HSE06 + spin-orbit coupling gives HfRh3B in Pm-3m a ratio of electrical conductivity to relaxation time at room temperature without doping of 0.67 ×10¹⁸ per Ω m s, a ratio of electrical conductivity to relaxation time at 600 K without doping of 4.1 ×10¹⁸ per Ω m s and a ratio of electrical conductivity to relaxation time at 900 K without doping of 9.1 ×10¹⁸ per Ω m s. r2SCAN + spin-orbit coupling gives In2S3 (indium sulphide) in No. 36 an a-axis electrical conductivity per relaxation time σ/τ of the undoped material at 900 K of 0.00024 ×10¹⁸ per Ω m s, an undoped conductivity σ along lattice vector b divided by scattering time τ at 900 K of 0.00025 ×10¹⁸ per Ω m s and an intrinsic σ/τ along c at 900 K of 0.00021 ×10¹⁸ per Ω m s. HSE06 + spin-orbit coupling predicts that BiBa4PO in No. 107 has an a-axis electrical conductivity per relaxation time σ/τ of the undoped material at room temperature of 2.3e-06 ×10¹⁸ per Ω m s and an intrinsic σ/τ along c at room temperature of 3.6e-07 ×10¹⁸ per Ω m s. HSE06 + spin-orbit coupling gives Bi4O4Se3 in No. 38 an a-axis electrical conductivity per relaxation time σ/τ of the undoped material at room temperature of 2.3e-06 ×10¹⁸ per Ω m s and an undoped conductivity σ along lattice vector b divided by scattering time τ at room temperature of 4.7e-06 ×10¹⁸ per Ω m s. r2SCAN + spin-orbit coupling predicts that W2Bi3SbO12 in No. 1 has a ratio of electrical conductivity to relaxation time at 900 K without doping of 3.4e-05 ×10¹⁸ per Ω m s. HSE06 + spin-orbit coupling predicts that BC8 silicon has a ratio of electrical conductivity to relaxation time at room temperature without doping of 1.9 ×10¹⁸ per Ω m s, a ratio of electrical conductivity to relaxation time at 600 K without doping of 4.1 ×10¹⁸ per Ω m s and a ratio of electrical conductivity to relaxation time at 900 K without doping of 6.9 ×10¹⁸ per Ω m s. r2SCAN + spin-orbit coupling predicts that Mg2Ga2S5 in P-3m1 has an a-axis electrical conductivity per relaxation time σ/τ of the undoped material at 900 K of 0.00013 ×10¹⁸ per Ω m s and an intrinsic σ/τ along c at 900 K of 3.2e-05 ×10¹⁸ per Ω m s. HSE06 + spin-orbit coupling predicts that SnCuYSe2S in No. 63 has a ratio of electrical conductivity to relaxation time at 900 K without doping of 6.5e-05 ×10¹⁸ per Ω m s. r2SCAN + spin-orbit coupling predicts that Sr2Ba3Si2N6 in No. 15 has an undoped σ/τ along the second-best conducting axis at 900 K of 0.00027 ×10¹⁸ per Ω m s. HSE06 + spin-orbit coupling gives beta-mercuric sulfide in No. 216 a ratio of electrical conductivity to relaxation time at room temperature without doping of 0.0015 ×10¹⁸ per Ω m s, a ratio of electrical conductivity to relaxation time at 600 K without doping of 0.13 ×10¹⁸ per Ω m s and a ratio of electrical conductivity to relaxation time at 900 K without doping of 0.68 ×10¹⁸ per Ω m s. r2SCAN + spin-orbit coupling predicts that GeSeS in No. 14 has a σ/τ (undoped, best-conducting axis, 900 K) of 7e-05 ×10¹⁸ per Ω m s, an undoped σ/τ along the second-best conducting axis at 900 K of 4.7e-05 ×10¹⁸ per Ω m s and an undoped conductivity-to-relaxation-time ratio in the third most conductive principal direction at 900 K of 4.2e-05 ×10¹⁸ per Ω m s. r2SCAN + spin-orbit coupling predicts that Sc2S3 (scandium sesquisulfide) in No. 70 has an a-axis electrical conductivity per relaxation time σ/τ of the undoped material at 600 K of 1.8e-05 ×10¹⁸ per Ω m s, an undoped conductivity σ along lattice vector b divided by scattering time τ at 600 K of 1.9e-05 ×10¹⁸ per Ω m s and an intrinsic σ/τ along c at 600 K of 1.5e-05 ×10¹⁸ per Ω m s. r2SCAN + spin-orbit coupling gives wurtz-kesterite SnZnLi2Se4 a ratio of electrical conductivity to relaxation time at 900 K without doping of 2.3e-05 ×10¹⁸ per Ω m s. r2SCAN + spin-orbit coupling predicts that Cd5OS4 in No. 119 (remark: The undoped crystal's own electrons and holes change the coefficient by 10 μV/K or more up to 10¹⁸ per cm³ at 900 K, and the second set's often at heavier doping and lower temperature too. Those values hang on the gap, and on giving electrons and holes the same relaxation time. r2SCAN usually makes a gap too narrow. HSE06 gives these bands a gap of 1.73 eV) has an a-axis electrical conductivity per relaxation time σ/τ of the undoped material at 600 K of 0.00011 ×10¹⁸ per Ω m s and an intrinsic σ/τ along c at 600 K of 0.00011 ×10¹⁸ per Ω m s. HSE06 + spin-orbit coupling gives In4Sb2S9 in No. 165 a ratio of electrical conductivity to relaxation time at 900 K without doping of 0.0026 ×10¹⁸ per Ω m s. HSE06 + spin-orbit coupling gives Sb4S3 in No. 166 an intrinsic σ/τ along c at room temperature of 3.7 ×10¹⁸ per Ω m s, an intrinsic σ/τ along c at 600 K of 3.0 ×10¹⁸ per Ω m s and an intrinsic σ/τ along c at 900 K of 2.7 ×10¹⁸ per Ω m s. r2SCAN + spin-orbit coupling predicts that Ti4AlN3 in No. 194 (remark: The undoped crystal's own electrons and holes change the coefficient by 10 μV/K or more up to 10²¹ per cm³ at 300 K, up to 10²¹ at 600 K and up to 10²¹ at 900 K, and the second set's often at heavier doping and lower temperature too. Those values, of which some even have their sign reversed, hang on the overlap, and on giving electrons and holes the same relaxation time. r2SCAN can close a real gap. HSE06 gives these bands no gap) has an intrinsic σ/τ along c at room temperature of 62 ×10¹⁸ per Ω m s, an intrinsic σ/τ along c at 600 K of 66 ×10¹⁸ per Ω m s and an intrinsic σ/τ along c at 900 K of 71 ×10¹⁸ per Ω m s. HSE06 + spin-orbit coupling predicts that Ba3CoC3N3 in No. 176 has a ratio of electrical conductivity to relaxation time at 600 K without doping of 0.00010 ×10¹⁸ per Ω m s and a ratio of electrical conductivity to relaxation time at 900 K without doping of 0.0075 ×10¹⁸ per Ω m s. HSE06 + spin-orbit coupling predicts that cubic ruthenium ditelluride has a ratio of electrical conductivity to relaxation time at 600 K without doping of 0.0099 ×10¹⁸ per Ω m s and a ratio of electrical conductivity to relaxation time at 900 K without doping of 0.18 ×10¹⁸ per Ω m s. r2SCAN + spin-orbit coupling predicts that LaTeCl in P4/nmm (remark: The undoped crystal's own electrons and holes change the coefficient by 10 μV/K or more up to 10¹⁹ per cm³ at 900 K, and the second set's often at heavier doping and lower temperature too. Those values hang on the gap, and on giving electrons and holes the same relaxation time. r2SCAN usually makes a gap too narrow. HSE06 gives these bands a gap of 0.89 eV) has an a-axis electrical conductivity per relaxation time σ/τ of the undoped material at room temperature of 2e-06 ×10¹⁸ per Ω m s and an intrinsic σ/τ along c at room temperature of 1.3e-06 ×10¹⁸ per Ω m s. r2SCAN + spin-orbit coupling predicts that MoSeS (molybdenum sulfide selenide) in No. 187 (remark: The undoped crystal's own electrons and holes change the coefficient by 10 μV/K or more up to 10¹⁸ per cm³ at 600 K and up to 10¹⁹ at 900 K, and the second set's often at heavier doping and lower temperature too. Those values hang on the gap, and on giving electrons and holes the same relaxation time. r2SCAN usually makes a gap too narrow. HSE06 gives these bands a gap of 0.97 eV) has an a-axis electrical conductivity per relaxation time σ/τ of the undoped material at room temperature of 1.5e-05 ×10¹⁸ per Ω m s, an intrinsic σ/τ along c at room temperature of 3.9e-06 ×10¹⁸ per Ω m s and an intrinsic σ/τ along c at 600 K of 0.0041 ×10¹⁸ per Ω m s. r2SCAN + spin-orbit coupling predicts that As2Se3 (arsenic(III) selenide) in No. 2 has a ratio of electrical conductivity to relaxation time at 600 K without doping of 7.6e-06 ×10¹⁸ per Ω m s. r2SCAN + spin-orbit coupling gives AgSr2SbO6 in No. 14 (remark: The undoped crystal's own electrons and holes change the coefficient by 10 μV/K or more up to 10¹⁸ per cm³ at 900 K, and the second set's often at heavier doping and lower temperature too. Those values hang on the gap, and on giving electrons and holes the same relaxation time. r2SCAN usually makes a gap too narrow) an undoped conductivity-to-relaxation-time ratio in the third most conductive principal direction at 900 K of 0.00042 ×10¹⁸ per Ω m s. HSE06 + spin-orbit coupling predicts that ScCu2YO2Se2 in No. 99 has a ratio of electrical conductivity to relaxation time at 900 K without doping of 2.2e-05 ×10¹⁸ per Ω m s.